Crystal	Space group	Method	Result
rhombohedral lithium tin arsenide (LiSnAs)	#166	SevenNet-0 (machine-learned potential)	single-crystal elastic constant C44 15.94 GPa; Voigt-Reuss-Hill Poisson ratio ν_VRH 0.310
tetragonal V₂MnCo₉ intermetallic	#123	MACE-MPA-0 (machine-learned potential)	single-crystal elastic constant C44 140.1 GPa; Voigt-Reuss-Hill Poisson ratio ν_VRH 0.267
tetragonal SrCa₂LaIr intermetallic	#123	PET-OMat-S (machine-learned potential)	single-crystal elastic constant C44 15.87 GPa; Voigt-Reuss-Hill Poisson ratio ν_VRH 0.265
AgAlSiSe4	I-4	MACE-MPA-0 (machine-learned potential)	single-crystal elastic constant C44 23.22 GPa; highest phonon frequency at q = 0 for the cell used in the calculation 373.4 cm-1; Voigt-Reuss-Hill Poisson ratio ν_VRH 0.291; longitudinal sound speed in the polycrystalline material 3.493 km s⁻¹; isotropic aggregate VS 1.897 km s⁻¹; Debye characteristic temperature from elastic data 214.2 K